Computed values

compound & space group & method & largest component of the Pockels tensor [pm/V] & (n³r)_max [pm/V] & maximum electro-optic figure of merit n³r/ε (ε along the field) [pm/V] \\
\hline
Al2SiTe & No. 122 & r2SCAN and r2SCAN+rVV10 & 2.66 & 80.2 & 6.76 \\
YBiMg2O6 & No. 146 & DFT-r2SCAN & 5.44 & 47.9 & 3.64 \\
Ag2GeSiS4 & Pmn21 & DFT-r2SCAN & 9.80 & 218 & 6.08 \\
Li3AsO4 & No. 31 & DFT-r2SCAN & 0.93 & 4.14 & 0.70 \\
Mg2Cd2TeSe3 & No. 5 & r2SCAN and r2SCAN+rVV10 & 3.05 & 38.3 & 4.63 \\
ZnTiN2 & No. 122 & DFT-r2SCAN & 6.12 & 122 & 8.41 \\
Rb2TiF6 & No. 186 & DFT-r2SCAN & 0.75 & 2.48 & 0.39 \\
Cu2CdSiSe3S & Cm & DFT-r2SCAN & 3.14 & 72.3 & 6.66 \\
BaCuAsS4 & No. 82 & r2SCAN and r2SCAN+rVV10 & 19.4 & 305 & 27.9 \\
ZrSnSe4 & Imm2 & r2SCAN and r2SCAN+rVV10 & 7.31 & 188 & 13.9 \\
Sr2CdAs2 & Cmc21 & r2SCAN and r2SCAN+rVV10 & 1.01 & 26.0 & 1.68 \\
Na2Ca3Ta2O9 & No. 155 & DFT-r2SCAN & 1.58 & 9.33 & 0.81 \\
Mg2Sn3O8 & No. 186 & DFT-r2SCAN & 1.19 & 6.44 & 0.76 \\
C6H6CaCl2N2O & No. 7 & r2SCAN and r2SCAN+rVV10 & 1.45 & 7.14 & 1.71 \\
MgGa2Te4 & No. 82 & r2SCAN and r2SCAN+rVV10 & 5.96 & 129 & 12.6 \\
Tl2CdSnTe4 & No. 121 & r2SCAN and r2SCAN+rVV10 & 4.95 & 202 & 8.21 \\